Computed values

Task: estimate the hybrid DFT (HSE06) result for BiCa2SbO7 (space group Imma).
Answer: average distance from Sb to its 6 nearest neighbors 1.989 Å

Q: What does rev-vdW-DF2 give for Sn4SbAs3S2Te8 (space group Cm)?
A: The average distance from Sb to its 6 nearest neighbors is 3.077 Å and the average distance from As to its 6 nearest neighbors is 2.967 Å.

Task: estimate the HSE06+D3 result for BiSbSeTe2 (space group P2/m).
Answer: average distance from Sb to its 6 nearest neighbors 2.997 Å and average distance from Bi to its 6 nearest neighbors 3.040 Å

Q: What does DFT-PBEsol give for KSbSSe (space group Cm)?
A: The average distance from Sb to its 6 nearest neighbors is 2.835 Å.